{"compound": "cubic CaInF₆", "space_group": "Fm3̄m, #225", "method": "WC", "electronic density of states near the Fermi level (within about 0.2 eV) [states/eV per atom]": 1.672}
{"compound": "monoclinic FeNi₂S₄", "space_group": "C2/m, #12", "method": "PBEsol", "electronic density of states near the Fermi level (within about 0.2 eV) [states/eV per atom]": 0.721, "spin polarization near the Fermi level [%]": -18.00, "maximum local spin moment [Bohr magnetons]": 0.380}
{"compound": "orthorhombic KCaNb₂O₆", "space_group": "Cmmm, #65", "system": "sheared by +3% between the [010] and [001] axes", "method": "optB88-vdW", "electronic density of states near the Fermi level (within about 0.2 eV) [states/eV per atom]": 0.181}
{"compound": "rhombohedral Co₂Cu₅Al", "space_group": "R3̄m, #166", "system": "under uniaxial strain of +0.75% in the [0001] direction", "method": "r2SCAN", "electronic density of states near the Fermi level (within about 0.2 eV) [states/eV per atom]": 0.454, "spin polarization near the Fermi level [%]": -36.83, "maximum local spin moment [Bohr magnetons]": 1.936}
{"compound": "hexagonal CoAl₃", "space_group": "P6₃/mmc, #194", "method": "PBEsol", "electronic density of states near the Fermi level (within about 0.2 eV) [states/eV per atom]": 0.204}
{"compound": "trigonal Pt₂Si₃", "space_group": "P3̄m1, #164", "method": "PBEsol+SOC", "electronic density of states near the Fermi level (within about 0.2 eV) [states/eV per atom]": 0.428}
{"compound": "tetragonal LaAgSbF", "space_group": "P4/nmm, #129", "system": "under uniaxial strain of -3% in the [001] direction", "method": "PBEsol", "electronic density of states near the Fermi level (within about 0.2 eV) [states/eV per atom]": 0.035, "energy relative to the unstrained structure [meV/atom]": 2.573, "applied uniaxial stress (σ > 0 for tension) [GPa]": -1.211}
{"compound": "orthorhombic Sn₅C₄O", "space_group": "Immm, #71", "method": "r2SCAN", "electronic density of states near the Fermi level (within about 0.2 eV) [states/eV per atom]": 0.135}
{"compound": "tetragonal Ti₄AgAl₅", "space_group": "P4/mmm, #123", "system": "uniaxially strained by +2.4% along [001], zero transverse strain", "method": "HSE06", "electronic density of states near the Fermi level (within about 0.2 eV) [states/eV per atom]": 0.395}
{"compound": "tetragonal Mn₄NiIn₅", "space_group": "P4/mmm, #123", "method": "r2SCAN", "electronic density of states near the Fermi level (within about 0.2 eV) [states/eV per atom]": 0.584, "spin polarization near the Fermi level [%]": -43.30, "maximum local spin moment [Bohr magnetons]": 3.888}
{"compound": "hexagonal MgAu₂Ga", "space_group": "P6₃/mmc, #194", "system": "+1.5% isotropic strain within the (112̄0) plane", "method": "WC", "electronic density of states near the Fermi level (within about 0.2 eV) [states/eV per atom]": 0.217, "energy relative to the unstrained structure [meV/atom]": 3.610, "⟨σ_∥⟩ (tension positive) [GPa]": 2.191}
{"compound": "CaRh3Sn2", "space_group": "P6/mmm", "system": "on the lattice of CaRh3Ge2", "method": "LDA", "remark": "doubtful", "electronic density of states near the Fermi level (within about 0.2 eV) [states/eV per atom]": 0.248}
{"compound": "monoclinic Ta₂CrTe₆", "space_group": "C2/m, #12", "method": "HSE06", "electronic density of states near the Fermi level (within about 0.2 eV) [states/eV per atom]": 0.301, "spin polarization near the Fermi level [%]": 35.23, "maximum local spin moment [Bohr magnetons]": 3.388}
{"compound": "rhombohedral PtBi₂SnO₆", "space_group": "R3, #146", "system": "cell parameters taken from PtIn₂SnO₆", "method": "r2SCAN", "electronic density of states near the Fermi level (within about 0.2 eV) [states/eV per atom]": 0.383}
{"compound": "W2GeSn3", "space_group": "Cm", "system": "+2.25% shear strain between [010] and [001]", "method": "PBEsol", "electronic density of states near the Fermi level (within about 0.2 eV) [states/eV per atom]": 0.309, "energy relative to the unstrained structure [meV/atom]": 3.966, "tangential stress [GPa]": 3.125}
{"compound": "cubic trimanganese silicide (Mn₃Si)", "space_group": "Pm3̄m, #221", "method": "TM", "electronic density of states near the Fermi level (within about 0.2 eV) [states/eV per atom]": 0.970, "⟨v_F⟩ [10⁵ m/s]": 2.047, "spin polarization near the Fermi level [%]": 56.53, "maximum local spin moment [Bohr magnetons]": 1.718, "experimental value": "Mn3Si (Heusler type, Fm-3m): ordered moment = 2 μB (for Mn, Mn I site, approximate)"}
{"compound": "monoclinic ordered Zr₀.₅Ti₀.₅S₀.₅Se₁.₅", "space_group": "Pm, #6", "system": "under uniaxial strain of +0.5% in the [001] direction", "method": "LDA", "electronic density of states near the Fermi level (within about 0.2 eV) [states/eV per atom]": 0.157}
{"compound": "orthorhombic TiTaPt₂AlCu₃", "space_group": "Pmm2, #25", "method": "HSE06", "electronic density of states near the Fermi level (within about 0.2 eV) [states/eV per atom]": 0.433}
{"compound": "orthorhombic Ta₃Rh₅", "space_group": "Cmmm, #65", "system": "+1.2% isotropic strain within the (010) plane", "method": "r2SCAN", "electronic density of states near the Fermi level (within about 0.2 eV) [states/eV per atom]": 0.740, "energy relative to the unstrained structure [meV/atom]": 4.889, "⟨σ_∥⟩ (tension positive) [GPa]": 4.325}
{"compound": "RuAl3", "space_group": "P63/mmc", "method": "TM", "electronic density of states near the Fermi level (within about 0.2 eV) [states/eV per atom]": 0.271}
{"compound": "tetragonal TiIr₄Al₃", "space_group": "P4/mmm, #123", "method": "PBEsol", "electronic density of states near the Fermi level (within about 0.2 eV) [states/eV per atom]": 0.203}
{"compound": "tetragonal CrRuFe₂", "space_group": "P4/mmm, #123", "system": "under uniaxial strain of +1.6% in the [110] direction", "method": "BEEF-vdW", "remark": "doubtful", "electronic density of states near the Fermi level (within about 0.2 eV) [states/eV per atom]": 1.206, "⟨v_F⟩ [10⁵ m/s]": 3.053, "spin polarization near the Fermi level [%]": -25.11, "maximum local spin moment [Bohr magnetons]": 2.196, "energy relative to the unstrained structure [meV/atom]": 2.325, "applied uniaxial stress (σ > 0 for tension) [GPa]": 3.686}
{"compound": "tetragonal Mn₄Fe₂PtNi₃", "space_group": "P4mm, #99", "method": "LDA", "electronic density of states near the Fermi level (within about 0.2 eV) [states/eV per atom]": 1.231, "spin polarization near the Fermi level [%]": 43.45, "maximum local spin moment [Bohr magnetons]": 2.958}
{"compound": "LaZnGe", "space_group": "P63/mmc", "method": "LDA", "electronic density of states near the Fermi level (within about 0.2 eV) [states/eV per atom]": 0.714}